At the r2SCAN meta-GGA level, AgAu in I41/amd, tetragonal shows a states at Fermi level with spin-orbit coupling of 0.26 per eV per atom.
According to r2SCAN meta-GGA, RbV3O8 in P21/m, monoclinic has a nearest neighbours (V–O) of 1.59 Å and a nearest neighbours (Rb–O) of 2.87 Å.
At the r2SCAN meta-GGA level, Cu2Sb3 in R-3c, rhombohedral shows a field gradient Vzz (Cu) of -1.10 ×10²¹ V/m², a field gradient's asymmetry (Cu) of 0.00, a quadrupole coupling size (Cu) of 5.86 MHz, a highest NQR line (Cu) of 2.93 MHz, a field gradient Vzz (Sb) of 13.1 ×10²¹ V/m² and a field gradient's asymmetry (Sb) of 0.88.
At the r2SCAN+U shifted to the HSE06 gap level, Ra2MnF6 in P-3m1, trigonal shows a refractive index at 589 nm (across c) of 1.62 and a refractive index at 589 nm (along c) of 1.61.